Within r²SCAN, Cu2ZnO4 (copper zinc oxide) (Fd-3m) is found to have a lattice constant a of 8.282 Å, a density of 5.997 g/cm³ and a mean distance to the nearest neighbour of 1.960 Å.
TiTaMo5 intermetallic (Fmm2) was studied in r²SCAN, where its lattice constant a equals 3.172 Å, its lattice constant b equals 4.538 Å, its lattice constant c equals 31.09 Å, its density equals 10.52 g/cm³ and its mean distance to the nearest neighbour equals 2.711 Å.
ordered AlAs0.75Sb0.25 (R3m) (-1% uniaxial strain along [0001]) was studied in HSE, where its lattice constant a equals 4.107 Å, its lattice constant c equals 39.85 Å, its density equals 3.889 g/cm³, its mean distance to the nearest neighbour equals 2.470 Å, its shortest distance from As to its first shell of neighbours equals 2.445 Å and its longest distance from As to its first shell of neighbours equals 2.491 Å.
Ta3Ti2W3 intermetallic (Immm) (-0.8% uniaxial strain along [001]) was studied in r²SCAN, where its lattice constant a equals 3.244 Å, its lattice constant b equals 4.547 Å, its lattice constant c equals 18.23 Å, its density equals 14.70 g/cm³, its mean distance to the nearest neighbour equals 2.732 Å and its shortest distance from W to its first shell of neighbours equals 2.672 Å.
Within HSE, LiAgCrO4 (lithium silver chromium oxide) (I-4) (+2.4% uniaxial strain along [001]) is found to have a lattice constant a of 5.031 Å, a lattice constant c of 8.312 Å, a density of 3.644 g/cm³, a mean distance to the nearest neighbour of 1.786 Å, a shortest distance from O to its first shell of neighbours of 1.636 Å and a longest distance from O to its first shell of neighbours of 1.636 Å.
C20H14N4 (P-1) (at 3 GPa) was studied in HSE06+D3, where its lattice constant a equals 5.421 Å, its lattice constant b equals 7.515 Å, its lattice constant c equals 8.236 Å, its density equals 1.619 g/cm³, its mean distance to the nearest neighbour equals 1.155 Å and its shortest distance from C to its first shell of neighbours equals 1.074 Å.
Within GGA-PBEsol, FeCo2Ni9 intermetallic (P4/mmm) (at 4 GPa) is found to have a lattice constant a of 3.449 Å, a lattice constant c of 10.36 Å, a density of 9.462 g/cm³, a mean distance to the nearest neighbour of 2.434 Å, a shortest distance from Co to its first shell of neighbours of 2.430 Å and a longest distance from Co to its first shell of neighbours of 2.442 Å.
Within GGA-PBEsol, AuPd4NiSn2 intermetallic (Amm2) is found to have a lattice constant a of 4.567 Å, a lattice constant b of 5.671 Å, a lattice constant c of 9.648 Å, a density of 12.21 g/cm³ and a mean distance to the nearest neighbour of 2.744 Å.
C16H22Br6F2N2Sn (P-1) was studied in rVV10, where its lattice constant a equals 7.239 Å, its lattice constant b equals 8.115 Å, its lattice constant c equals 11.04 Å, its density equals 2.424 g/cm³ and its mean distance to the nearest neighbour equals 1.336 Å.
Within HSE, Ga4AlAs2Sb3 (Imm2) (-2% biaxial strain in the (100) plane) is found to have a lattice constant a of 4.264 Å, a lattice constant b of 20.61 Å, a lattice constant c of 5.834 Å, a density of 5.316 g/cm³, a mean distance to the nearest neighbour of 2.500 Å and a shortest distance from As to its first shell of neighbours of 2.430 Å.
Within r²SCAN, Ge6Se5Te (C2/m) is found to have a lattice constant a of 17.64 Å, a lattice constant b of 3.983 Å, a lattice constant c of 8.287 Å, a density of 5.604 g/cm³, a mean distance to the nearest neighbour of 2.680 Å and a β of the conventional cell of 102.8 °.
Within r²SCAN, Hf2IrPtCu2Al2 (P-4m2) is found to have a lattice constant a of 4.430 Å, a lattice constant c of 6.270 Å, a density of 12.49 g/cm³ and a mean distance to the nearest neighbour of 2.706 Å.
Within HSE, Mg3Zn3S2Se4 (P3m1) (at 2 GPa) is found to have a lattice constant a of 4.009 Å, a lattice constant c of 19.60 Å, a density of 3.952 g/cm³, a mean distance to the nearest neighbour of 2.426 Å, a shortest distance from S to its first shell of neighbours of 2.331 Å and a longest distance from S to its first shell of neighbours of 2.432 Å.
Cd8SeTe7 (Fmm2) was studied in r²SCAN, where its lattice constant a equals 9.200 Å, its lattice constant b equals 18.40 Å, its lattice constant c equals 13.00 Å, its density equals 5.647 g/cm³ and its mean distance to the nearest neighbour equals 2.785 Å.
Within r2SCAN+D3(BJ), C28H14Cl2N4 (P-1) is found to have a lattice constant a of 7.219 Å, a lattice constant b of 7.981 Å, a lattice constant c of 9.774 Å, a density of 1.556 g/cm³ and a mean distance to the nearest neighbour of 1.201 Å.
Within r2SCAN+D3(BJ), Mo2NbSnS8 (molybdenum niobium tin sulfide) (Amm2) (-1.6% uniaxial strain along [001]) is found to have a lattice constant a of 12.17 Å, a lattice constant b of 6.827 Å, a lattice constant c of 11.29 Å, a density of 4.674 g/cm³, a mean distance to the nearest neighbour of 2.434 Å and a shortest distance from Sn to its first shell of neighbours of 2.537 Å.